Computed values

## the aqueous cleavage of the Si-O bond of Si(OSi(OH)3)(OH)2-OSi(OH)3 (a cluster model of SiO2) by water (helped by H3PO4), 3 further explicit waters, etchant at 1 mol/L, associative path
ωB97M-V/SMD//B3LYP-D4 results
remark: this method missed its lab check
ΔG(separated reactants → reactant complex) at 25 °C: 7.4 kJ mol⁻¹
Gibbs free energy change for forming the intermediate adduct from the separated reactants at 25 °C: 53.7 kJ mol⁻¹
ΔG(separated reactants → TS2) for Si–O bond cleavage with 2 transfers of H at 25 °C: 79.0 kJ mol⁻¹
Gibbs energy ΔG of the post-reactive complex relative to the reactants at infinite separation (25 °C): 19.4 kJ mol⁻¹

## aqueous In-O scission with F⁻ as the etching species (In(OH)F(H2O)-OIn(OH)2(H2O) cluster for In2O3), 3 further explicit waters, etchant at 1 mol/L, a path on which the metal first binds the new group
LC-ωPBE-D3(BJ)/SMD//B3LYP-D4 results
remark: this method missed its lab check; includes the metal's uptake of water; the metal may hold too few waters; forms with a further bridge, which can be much lower, were left out
ΔG(separated reactants → reactant complex) at 25 °C: -40.5 kJ mol⁻¹
Gibbs energy ΔG of the post-reactive complex relative to the reactants at infinite separation (25 °C): -19.1 kJ mol⁻¹

## Ge–Si bond cleavage in GeH(SiH3)(OH)-SiH3 (a cluster model of SiGe) by HF together with H3O⁺ in aqueous solution, 3 further explicit waters, etchant at 1 mol/L, its parts already together, direct path with no adduct
r2SCAN-D4/SMD//B3LYP-D4 results
remark: this method missed its lab check
ΔG(separated reactants → reactant complex) at 25 °C: 12.3 kJ mol⁻¹
ΔG(TS) vs. isolated reactants at 25 °C (Ge–F formation, Ge–Si scission, 3 H transfers): 152.3 kJ mol⁻¹
Gibbs energy ΔG of the post-reactive complex relative to the reactants at infinite separation (25 °C): -5.3 kJ mol⁻¹

## Si–N bond cleavage in SiF3-NHCH3 (a cluster model of SiCN) by HF together with H3O⁺ in aqueous solution, 3 further explicit waters, etchant at 1 mol/L, its parts already together, associative path
ωB97M-V/SMD//B3LYP-D4 results
remark: this method missed its lab check
ΔG(separated reactants → reactant complex) at 25 °C: 32.1 kJ mol⁻¹
Gibbs free energy at 25 °C of adduct intermediate Int1 referenced to the infinitely separated reactants: -33.1 kJ mol⁻¹
free energy of intermediate 2 (an adduct) with respect to the isolated reactants at 25 °C: -77.4 kJ mol⁻¹
free energy of the third transition state (Si-N bond breaking with hydrogen transfer) with respect to the isolated reactants at 25 °C: -4.7 kJ mol⁻¹
Gibbs energy ΔG of the post-reactive complex relative to the reactants at infinite separation (25 °C): -114.0 kJ mol⁻¹